Computed values

At the r2SCAN level, a neutral scandium monovacancy (V_Sc) (8-fold site) in rhombohedral Sc4Ag2CuAl [R-3m, #166] (32-atom cell) shows a mean outward shift of the defect site's first shell of neighbours of -0.113 Å and a largest shift of a host atom of 0.363 Å. At the r2SCAN level, a neutral lanthanum-on-platinum antisite defect (La_Pt) in orthorhombic LaPt [Cmcm, #63] (24-atom cell) shows a mean outward shift of the defect site's first shell of neighbours of 0.115 Å and a largest shift of a host atom of 0.278 Å. According to r2SCAN, a neutral arsenic monovacancy (V_As) (site 2 of 2) in rhombohedral Y8SiAs4S3 [R-3m, #166] (32-atom cell) has a mean outward shift of the defect site's first shell of neighbours of 0.032 Å and a largest shift of a host atom of 0.046 Å. According to r2SCAN, a neutral niobium monovacancy (V_Nb) (next to 3 Al, 3 Co, 9 Fe and 1 Nb) in trigonal Nb3Fe7CoAl [P3m1, #156] (36-atom cell) (remark: not the ground state) has a mean outward shift of the defect site's first shell of neighbours of -0.025 Å and a largest shift of a host atom of 0.122 Å. According to PBEsol, a neutral lithium monovacancy (V_Li) in cubic Rb2LiLuCl6 [Fm-3m, #225] (40-atom cell) has a mean outward shift of the defect site's first shell of neighbours of 0.024 Å and a largest shift of a host atom of 0.444 Å. At the r2SCAN level, a neutral lead monovacancy (V_Pb) (site 1 of 3) in orthorhombic ordered PbS0.8Te0.2 [Immm, #71] (30-atom cell) shows a mean outward shift of the defect site's first shell of neighbours of 0.042 Å and a largest shift of a host atom of 0.232 Å. At the r2SCAN level, a neutral titanium monovacancy (V_Ti) (site 4 of 5) in monoclinic ordered Hf0.375Ti0.625Si [Pm, #6] (32-atom cell) shows a mean outward shift of the defect site's first shell of neighbours of -0.055 Å and a largest shift of a host atom of 0.104 Å. At the r2SCAN level, a neutral mercury monovacancy (V_Hg) in tetragonal K2HgSnSe4 [I-42m, #121] (32-atom cell) shows a mean outward shift of the defect site's first shell of neighbours of -0.035 Å and a largest shift of a host atom of 0.099 Å. According to r2SCAN, a neutral platinum monovacancy (V_Pt) (5-fold site) in tetragonal La2Pt3InSi4 [P-4m2, #115] (30-atom cell) has a mean outward shift of the defect site's first shell of neighbours of -0.445 Å and a largest shift of a host atom of 2.315 Å. At the r2SCAN level, a neutral platinum monovacancy (V_Pt) (site 1 of 2) in hexagonal Pt2Ni12Si7 [P-6, #174] (42-atom cell) shows a mean outward shift of the defect site's first shell of neighbours of -0.018 Å and a largest shift of a host atom of 0.031 Å. At the r2SCAN level, a neutral tungsten monovacancy (V_W) in cubic TaW2Mo [Fm-3m, #225] (32-atom cell) shows a mean outward shift of the defect site's first shell of neighbours of -0.049 Å and a largest shift of a host atom of 0.107 Å. According to r2SCAN, a neutral calcium-on-lanthanum antisite defect (Ca_La) (site 1 of 2) in tetragonal CaLa4Ag5 [P4/mmm, #123] (40-atom cell) has a mean outward shift of the defect site's first shell of neighbours of -0.014 Å and a largest shift of a host atom of 0.065 Å. According to r2SCAN, a neutral molybdenum-on-hafnium antisite defect (Mo_Hf) (9-fold site) in orthorhombic Hf2TaMoSi2 [Pmc21, #26] (24-atom cell) has a mean outward shift of the defect site's first shell of neighbours of -0.036 Å and a largest shift of a host atom of 0.068 Å. According to PBEsol, a neutral boron monovacancy (V_B) in orthorhombic MnCo3B2 [Fmm2, #42] (36-atom cell) has a mean outward shift of the defect site's first shell of neighbours of -0.011 Å and a largest shift of a host atom of 0.088 Å. According to r2SCAN, a neutral Br-on-Au antisite in K2AuBr4 [P4/mmm] (28-atom cell) has a mean outward shift of the defect site's first shell of neighbours of 0.733 Å and a largest shift of a host atom of 0.733 Å. According to r2SCAN, a neutral titanium monovacancy (V_Ti) (next to 4 C and 2 N) in orthorhombic Hf3Ti2C2N3 [Imm2, #44] (50-atom cell) has a mean outward shift of the defect site's first shell of neighbours of 0.117 Å and a largest shift of a host atom of 0.147 Å. According to r2SCAN, a neutral N vacancy (site 1 of 5) in InGa5N5As [Cm] (36-atom cell) has a mean outward shift of the defect site's first shell of neighbours of 0.066 Å and a largest shift of a host atom of 0.562 Å. According to r2SCAN, a neutral copper-on-silver antisite defect (Cu_Ag) (next to 8 Ag and 4 In) in monoclinic Ag4CuIn [Cm, #8] (36-atom cell) has a mean outward shift of the defect site's first shell of neighbours of -0.040 Å and a largest shift of a host atom of 0.129 Å. According to r2SCAN, a neutral Ga vacancy in Mg4Au3Ga [P4/mmm] (32-atom cell) has a mean outward shift of the defect site's first shell of neighbours of -0.069 Å and a largest shift of a host atom of 0.163 Å. According to PBEsol, a neutral Ca-on-Mg antisite in Ca4Mg3H14 [P-62m] (63-atom cell) has a mean outward shift of the defect site's first shell of neighbours of 0.100 Å and a largest shift of a host atom of 0.863 Å. At the PBEsol level, a neutral vanadium-on-palladium antisite defect in tetragonal VPt6Pd [P4/mmm, #123] (32-atom cell) shows a mean outward shift of the defect site's first shell of neighbours of -0.052 Å and a largest shift of a host atom of 0.061 Å. At the r2SCAN level, a neutral silicon-on-germanium antisite defect (Si_Ge) (site 4 of 4) in trigonal ordered Sn0.25Si0.25Ge0.5 [P3m1, #156] (32-atom cell) shows a mean outward shift of the defect site's first shell of neighbours of -0.037 Å and a largest shift of a host atom of 0.041 Å. According to r2SCAN, a neutral niobium-on-tantalum antisite defect (Nb_Ta) (site 1 of 2) in triclinic HfTa2Nb5N8 [P1, #1] (32-atom cell) has a mean outward shift of the defect site's first shell of neighbours of 0.017 Å and a largest shift of a host atom of 0.019 Å. According to r2SCAN, a neutral carbon monovacancy (V_C) (next to 6 Nb) in trigonal Nb3TiC2Sn2 [P3m1, #156] (32-atom cell) has a mean outward shift of the defect site's first shell of neighbours of -0.031 Å and a largest shift of a host atom of 0.047 Å.